Calculated properties

| Compound | Symmetry | Case | Functional | n-type Seebeck coefficient S (n = 10²¹ cm⁻³, T = 600 K, τ⁻¹ ∝ DOS) [uV/K] | Thermopower at 600 K for hole doping of 10²¹ cm⁻³ in the DOS scattering model [uV/K] |
|---|---|---|---|---|---|
| barium titanium tin oxide Ba₂TiSnO₆ | Fm3̄m, no. 225 | temperature: 600, bands: hse06, doping: 21 | Boltzmann transport with scattering in proportion to the density of states (r2SCAN's bands fitted to HSE06's, with spin-orbit coupling) | -47 | 181 |
| PbPtCl₆ (lead hexachloroplatinate) | R3̄m, no. 166 | - | scattering in proportion to the density of states in r2SCAN with spin-orbit coupling | -71 | 207 |
| strontium palladium hydride Sr₂PdH₄ | Pnma, no. 62 | temperature: 600, bands: hse06, doping: 21 | Boltzmann transport with scattering in proportion to the density of states (r2SCAN's bands fitted to HSE06's, with spin-orbit coupling) | -39 | 24 |
| Na2PdH4 | I4/mmm | temperature: 600, bands: hse06, doping: 21 | Boltzmann transport with scattering in proportion to the density of states (r2SCAN's bands fitted to HSE06's, with spin-orbit coupling) | -37 | 141 |
| KSe | Immm | temperature: 600, doping: 21 | scattering in proportion to the density of states in r2SCAN with spin-orbit coupling | -95 | 38 |
| potassium copper hydride KCuH₂ | C2/c, no. 15 | temperature: 600, bands: hse06, doping: 21 | Boltzmann transport with scattering in proportion to the density of states (r2SCAN's bands fitted to HSE06's, with spin-orbit coupling) | -23 | 126 |
| lithium zirconium phosphide Li₂ZrP₂ | P3̄m1, no. 164 | temperature: 600, doping: 21 | scattering in proportion to the density of states in r2SCAN with spin-orbit coupling | -24 | 26 |
| PdO₂ (palladium dioxide) | Pnnm, no. 58 | temperature: 600, doping: 21 | scattering in proportion to the density of states in r2SCAN with spin-orbit coupling | -165 | 113 |
| Rb2Ni3S4 | Fmmm | temperature: 600, bands: hse06, doping: 21 | Boltzmann transport with scattering in proportion to the density of states (r2SCAN's bands fitted to HSE06's, with spin-orbit coupling) | -88 | 101 |
| barium magnesium phosphide BaMg₂P₂ | P3̄m1, no. 164 | temperature: 600, doping: 21 | scattering in proportion to the density of states in r2SCAN with spin-orbit coupling | -49 | 63 |
| thallium niobium sulfide Tl₃NbS₄ | I4̄3m, no. 217 | temperature: 600, doping: 21 | scattering in proportion to the density of states in r2SCAN with spin-orbit coupling | -4 | 97 |
| rubidium calcium hydride Rb₂CaH₄ | I4/mmm, no. 139 | temperature: 600, bands: hse06, doping: 21 | Boltzmann transport with scattering in proportion to the density of states (r2SCAN's bands fitted to HSE06's, with spin-orbit coupling) | -60 | 152 |
| potassium silver titanium selenide KAg₃TiSe₄ | P4̄3m, no. 215 | - | scattering in proportion to the density of states in r2SCAN with spin-orbit coupling | -75 | 70 |